Calculated properties

crystal  space group  method  result
Tl$_2$BrF$_3$  C2/m  r2SCAN+rVV10  mean Bader charge (Tl) 1.29 e; mean Bader charge (Br) -0.41 e; mean Bader charge (F) -0.73 e
Ta$_6$Ru$_5$Pt  Immm  DFT-r2SCAN  mean Bader charge (Ta) 1.19 e; mean Bader charge (Ru) -1.13 e; mean Bader charge (Pt) -1.51 e
La5Sn2Te2  Cmce  r2SCAN+rVV10  mean Bader charge (La) 1.26 e; mean Bader charge (Sn) -1.67 e; mean Bader charge (Te) -1.48 e
Ta$_2$CoIrGe$_2$  Pm  DFT-r2SCAN  mean Bader charge (Ta) 1.48 e; mean Bader charge (Co) -0.92 e; mean Bader charge (Ir) -1.64 e; mean Bader charge (Ge) -0.20 e
CmCd$_3$P$_3$  P6$_3$/mmc  DFT-r2SCAN  mean Bader charge (Cm) 1.66 e; mean Bader charge (Cd) 0.62 e; mean Bader charge (P) -1.17 e
KBaIrH$_6$  F-43m  DFT-r2SCAN  mean Bader charge (K) 0.81 e; mean Bader charge (Ba) 1.52 e; mean Bader charge (Ir) 0.06 e; mean Bader charge (H) -0.40 e
C$_{16}$H$_{10}$N$_2$OS  P-1  r2SCAN+rVV10  mean Bader charge (C) 0.07 e; mean Bader charge (H) 0.12 e; mean Bader charge (O) -0.75 e; mean Bader charge (N) -0.95 e; mean Bader charge (S) 0.22 e
PbMg(CO$_3$)$_2$  R-3  DFT-r2SCAN  mean Bader charge (Pb) 1.54 e; mean Bader charge (Mg) 1.79 e; mean Bader charge (C) 2.37 e; mean Bader charge (O) -1.35 e
Ca$_7$Au$_3$  P6$_3$mc  DFT-r2SCAN  mean Bader charge (Ca) 1.10 e; mean Bader charge (Au) -2.58 e
Y2RhSe  Cmcm  DFT-r2SCAN  mean Bader charge (Y) 1.69 e; mean Bader charge (Rh) -1.88 e; mean Bader charge (Se) -1.51 e
C6H6AgN3O5  P-1, triclinic  r2SCAN+rVV10  mean Bader charge (Ag) 0.69 e; mean Bader charge (C) 0.55 e; mean Bader charge (O) -0.83 e; mean Bader charge (N) -0.60 e; mean Bader charge (H) 0.33 e
LaCo$_3$Si$_2$  P6/mmm  DFT-r2SCAN  mean Bader charge (La) 1.46 e; mean Bader charge (Co) -0.53 e; mean Bader charge (Si) 0.07 e
C$_8$H$_{16}$Mn$_3$N$_6$O$_{16}$  P-1  r2SCAN+U+rVV10  mean Bader charge (Mn) 1.60 e; mean Bader charge (C) 1.40 e; mean Bader charge (O) -1.29 e; mean Bader charge (N) -0.95 e; mean Bader charge (H) 0.64 e
C$_{24}$H$_{16}$Mo$_3$N$_4$O$_9$  C2  r2SCAN+rVV10  mean Bader charge (N) -1.35 e; mean Bader charge (H) 0.11 e; mean Bader charge (Mo) 2.74 e; mean Bader charge (C) 0.17 e; mean Bader charge (O) -0.96 e
La4Zn2Al  R-3m  DFT-r2SCAN  mean Bader charge (La) 0.92 e; mean Bader charge (Zn) -1.33 e; mean Bader charge (Al) -1.03 e
C$_{18}$H$_{16}$N$_2$O$_2$  P-1  r2SCAN+rVV10  mean Bader charge (C) 0.16 e; mean Bader charge (H) 0.14 e; mean Bader charge (O) -1.23 e; mean Bader charge (N) -1.32 e
Pt$_2$IrS$_6$  C2/m  r2SCAN+rVV10  mean Bader charge (Pt) 0.52 e; mean Bader charge (Ir) 0.65 e; mean Bader charge (S) -0.28 e
CaScAl$_2$  P4/mmm  DFT-r2SCAN  mean Bader charge (Ca) 1.24 e; mean Bader charge (Sc) 1.32 e; mean Bader charge (Al) -1.28 e
C$_7$H$_8$MnN$_4$O$_3$  P-1  r2SCAN+rVV10  mean Bader charge (Mn) 1.57 e; mean Bader charge (C) 0.27 e; mean Bader charge (O) -1.28 e; mean Bader charge (N) -0.51 e; mean Bader charge (H) 0.30 e
SrLaSe2  R-3m  r2SCAN+rVV10  mean Bader charge (Sr) 1.43 e; mean Bader charge (La) 1.61 e; mean Bader charge (Se) -1.52 e
SnGeSe3  P21/c  r2SCAN+rVV10  mean Bader charge (Sn) 0.96 e; mean Bader charge (Ge) 1.01 e; mean Bader charge (Se) -0.66 e
Rb$_2$NaBi  P6$_3$/mmc  r2SCAN+rVV10  mean Bader charge (Rb) 0.67 e; mean Bader charge (Na) 0.74 e; mean Bader charge (Bi) -2.08 e
La$_3$IrIn$_3$Ge$_2$  P-62m  DFT-r2SCAN  mean Bader charge (La) 1.40 e; mean Bader charge (Ir) -1.61 e; mean Bader charge (In) 0.07 e; mean Bader charge (Ge) -1.39 e
Pd$_5$Sb$_2$Se$_2$  C2/m  DFT-r2SCAN  mean Bader charge (Pd) -0.12 e; mean Bader charge (Sb) 0.56 e; mean Bader charge (Se) -0.26 e
Ag4GeSb3Te8  R-3m  r2SCAN+rVV10  mean Bader charge (Ag) 0.20 e; mean Bader charge (Ge) 0.44 e; mean Bader charge (Sb) 0.58 e; mean Bader charge (Te) -0.37 e
Ba$_2$PdAg  P4/mmm  DFT-r2SCAN  mean Bader charge (Ba) 1.15 e; mean Bader charge (Pd) -1.31 e; mean Bader charge (Ag) -0.98 e
Rh2Pd3Pt3  Pmmm  DFT-r2SCAN  mean Bader charge (Rh) 0.20 e; mean Bader charge (Pd) 0.07 e; mean Bader charge (Pt) -0.20 e
SrNiIrAl5  Imm2  DFT-r2SCAN  mean Bader charge (Sr) 1.36 e; mean Bader charge (Ni) -3.53 e; mean Bader charge (Ir) -4.60 e; mean Bader charge (Al) 1.35 e
UO2(H2PO2)2·H2O  P21/c  r2SCAN+rVV10  mean Bader charge (U) 3.14 e; mean Bader charge (H) -0.15 e; mean Bader charge (P) 3.42 e; mean Bader charge (O) -1.30 e
Rb$_2$YPuO$_6$  Fm-3m  r2SCAN+U  mean Bader charge (Rb) 0.84 e; mean Bader charge (Y) 2.26 e; mean Bader charge (Pu) 2.77 e; mean Bader charge (O) -1.12 e
MoFe5Pt6  Immm  DFT-r2SCAN  mean Bader charge (Mo) 1.04 e; mean Bader charge (Fe) 0.72 e; mean Bader charge (Pt) -0.77 e
AgZnRhF$_6$  P-31c  DFT-r2SCAN  mean Bader charge (Ag) 0.87 e; mean Bader charge (Zn) 1.51 e; mean Bader charge (Rh) 1.65 e; mean Bader charge (F) -0.67 e